Computed values

Task: estimate the r2SCAN+rVV10 result for Nb3Bi (Pm-3n).
Answer: volume 19.0 Å³/atom